First-principles data

We ran LDA on an isolated sheet of Sn$_{3}$GeS$_{4}$Se$_{4}$ (remark: doubtful) and found that its E$_{vac}$ − E$_{CBM}$ is 5.81 eV.

We ran PBE+D3 on a (1 0 0)-oriented surface of InCuSe$_{2}$ (#31) (4.1 Å film) and found that its E$_{vac}$ − E$_{CBM}$ is 4.11 eV. As measured, InCuSe2 (I-42d) has an electron affinity of 4.58 eV.

We ran HSE06@PBE on an isolated sheet of SnGe$_{2}$S$_{3}$Se$_{3}$ (#157) (1 layer) (remark: doubtful) and found that its E$_{vac}$ − E$_{CBM}$ is 5.18 eV.

We ran GGA-PBEsol on the (010) surface of GaAl3N4 (Cm) (4.7 Å film) and found that its E$_{vac}$ − E$_{CBM}$ is 3.65 eV.